Simulation summary

| crystal | space group | case | theory | result | expt. |
|---|---|---|---|---|---|
| LaIr3Ge2 | Imma | - | r2SCAN meta-GGA | calculated density 13.50 g/cc; E_compound − E_competing phases 4 meV/atom; cohesive energy (E_coh) 6.22 eV/atom; total DOS at the Fermi energy 0.19 per eV per atom | - |
| titanium(IV) oxysulfate | C2/c, No. 15 | - | r²SCAN+rVV10 | calculated density 3.22 g/cc; E_compound − E_competing phases -37 meV/atom; cohesive energy (E_coh) 5.45 eV/atom | TiO(SO4) (phase not stated): density = 2.96 g/cm³ |
| Ti2Pd9Tl | P4/mmm | - | r2SCAN meta-GGA | calculated density 11.33 g/cc; E_compound − E_competing phases -2 meV/atom; cohesive energy (E_coh) 4.57 eV/atom; total DOS at the Fermi energy 0.29 per eV per atom | - |
| Na2ZnSe2 | Ibam, No. 72 | - | r²SCAN+rVV10 | calculated density 3.87 g/cc; E_compound − E_competing phases 8 meV/atom; cohesive energy (E_coh) 2.97 eV/atom | - |
| Mg6Ir | Cmcm, No. 63 | - | GGA-PBEsol | calculated density 3.99 g/cc; E_compound − E_competing phases 34 meV/atom; total DOS at the Fermi energy 0.47 per eV per atom | - |
| Ge3TeSe2 | Cm, No. 8 | - | r²SCAN+D4 | calculated density 5.58 g/cc; E_compound − E_competing phases 47 meV/atom | - |
| Sr8Mn15AgSb16 | Cm, No. 8 | - | r²SCAN+rVV10 | calculated density 5.36 g/cc; E_compound − E_competing phases 9 meV/atom; cohesive energy (E_coh) 3.53 eV/atom; total DOS at the Fermi energy 0.14 per eV per atom | - |
| Ba3AlAs3 | Cmce, No. 64 | - | r2SCAN meta-GGA | calculated density 4.78 g/cc; E_compound − E_competing phases -47 meV/atom; cohesive energy (E_coh) 3.90 eV/atom | density = 4.87 g/cm³ (orthorhombic, 200 K, from X-ray cell) |
| Na2SnBi | P4/mmm, No. 123 | - | r²SCAN+rVV10 | calculated density 5.84 g/cc; E_compound − E_competing phases 46 meV/atom; cohesive energy (E_coh) 2.37 eV/atom; total DOS at the Fermi energy 0.41 per eV per atom | - |
| LiCaAsO4 | Cmcm, No. 63 | - | r2SCAN meta-GGA | calculated density 3.50 g/cc; E_compound − E_competing phases 31 meV/atom; cohesive energy (E_coh) 4.87 eV/atom | - |
| LiSbTe2 | R-3m | - | r²SCAN+rVV10 | calculated density 5.68 g/cc; E_compound − E_competing phases 21 meV/atom; cohesive energy (E_coh) 2.86 eV/atom | - |
| Hf36Ge12N12Cl | Pm | no spin | r2SCAN meta-GGA | calculated density 12.60 g/cc; cohesive energy (E_coh) 6.64 eV/atom; total DOS at the Fermi energy 0.369 per eV per atom | - |
| Sr4Cu2O7 | P2_1/c, No. 14 | - | r²SCAN+U | calculated density 5.43 g/cc; E_compound − E_competing phases -1 meV/atom | - |
| orthorhombic cadmium diphosphide | - | - | r²SCAN+rVV10 | calculated density 4.19 g/cc; E_compound − E_competing phases -29 meV/atom; cohesive energy (E_coh) 2.99 eV/atom | density = 4.19 g/cm³ (α, single crystal, directly measured density) |
| BaPtGe | P2_13, No. 198 | - | r²SCAN+rVV10 | calculated density 8.71 g/cc; E_compound − E_competing phases -177 meV/atom; cohesive energy (E_coh) 5.13 eV/atom; total DOS at the Fermi energy 0.20 per eV per atom | - |
| SrMgO2 | P4/mmm, No. 123 | - | r2SCAN meta-GGA | calculated density 4.28 g/cc; E_compound − E_competing phases 395 meV/atom; cohesive energy (E_coh) 4.88 eV/atom | - |
| TiFePt2 | I4/mmm, No. 139 | - | r2SCAN meta-GGA | calculated density 14.19 g/cc; E_compound − E_competing phases -22 meV/atom; cohesive energy (E_coh) 5.95 eV/atom; total DOS at the Fermi energy 0.53 per eV per atom | - |
| Y4N3 | R-3m, No. 166 | - | r2SCAN meta-GGA | calculated density 5.44 g/cc; E_compound − E_competing phases 20 meV/atom; cohesive energy (E_coh) 6.07 eV/atom; total DOS at the Fermi energy 0.22 per eV per atom | - |
| Mg6Ni16Ge7 | Fm-3m | - | r2SCAN meta-GGA | calculated density 7.08 g/cc; E_compound − E_competing phases -36 meV/atom; cohesive energy (E_coh) 4.21 eV/atom; total DOS at the Fermi energy 0.65 per eV per atom | - |
| Hf2ZrNi4Si4 | Immm | - | GGA-PBEsol | calculated density 8.72 g/cc; E_compound − E_competing phases -14 meV/atom; total DOS at the Fermi energy 0.18 per eV per atom | - |
| Sn7RuO16 | R-3, No. 148 | - | r²SCANh | calculated density 7.62 g/cc; E_compound − E_competing phases 120 meV/atom | - |
| In15WSe16S8 | Cm | - | r²SCAN+rVV10 | calculated density 4.41 g/cc; E_compound − E_competing phases 174 meV/atom; cohesive energy (E_coh) 3.44 eV/atom | - |
| CaCo2P2 | I4/mmm, No. 139 | - | r2SCAN meta-GGA | calculated density 5.20 g/cc; E_compound − E_competing phases -42 meV/atom; cohesive energy (E_coh) 4.52 eV/atom; total DOS at the Fermi energy 0.44 per eV per atom | - |
| SrMg6In4 | P-6m2 | - | GGA-PBEsol | calculated density 4.19 g/cc; E_compound − E_competing phases 22 meV/atom; total DOS at the Fermi energy 0.33 per eV per atom | - |
| PrRhGe | Pnma, No. 62 | - | r2SCAN meta-GGA | calculated density 8.62 g/cc; E_compound − E_competing phases 28 meV/atom; total DOS at the Fermi energy 0.68 per eV per atom | - |
| CsAcHgTe3 | Cmcm, No. 63 | - | r²SCAN+rVV10 | calculated density 6.40 g/cc; E_compound − E_competing phases -19 meV/atom; cohesive energy (E_coh) 3.39 eV/atom | - |
| YIrO4 | P2_1/c, No. 14 | - | r2SCAN meta-GGA | calculated density 7.88 g/cc; E_compound − E_competing phases 11 meV/atom; cohesive energy (E_coh) 5.87 eV/atom | - |
| K4CdV5O15Cl | P4 | - | r2SCAN meta-GGA | calculated density 3.01 g/cc; E_compound − E_competing phases -4 meV/atom; cohesive energy (E_coh) 5.19 eV/atom | - |
| Ba8Ca7CdMo8F56 | P1, No. 1 | - | r²SCAN+U | calculated density 4.58 g/cc; E_compound − E_competing phases 27 meV/atom | - |
| AgPS | Pnma, No. 62 | - | r2SCAN meta-GGA | calculated density 4.55 g/cc; E_compound − E_competing phases 35 meV/atom; cohesive energy (E_coh) 3.23 eV/atom | - |
| RaBe(PO4)F | Cc, No. 9 | - | r²SCAN+rVV10 | calculated density 5.64 g/cc; E_compound − E_competing phases -35 meV/atom; cohesive energy (E_coh) 5.86 eV/atom | - |
| Ba3HfTa4O15 | Pc, No. 7 | - | r2SCAN meta-GGA | calculated density 7.98 g/cc; E_compound − E_competing phases 5 meV/atom; cohesive energy (E_coh) 7.14 eV/atom | - |